Computed values

With r2SCAN molecular dynamics, we obtain for the recoil ejection of Si from the surface of (2×1)-reconstructed silicon (100) surface with one chlorine atom bonded to each dimer atom (outward normal kick of 13.44 eV, Si site with 4 Si-Si bonds to the surface, 3.15 Å down from the uppermost atom, 1.18 nm² surface cell at 0 K, one trajectory) a rise of the Si (at 203.5 fs) of 6.51 Å.